{"formula": "InAl2PAs2", "sg": "Imm2, orthorhombic", "xc": "GGA-PBE", "E_form [eV atom⁻¹]": -0.4}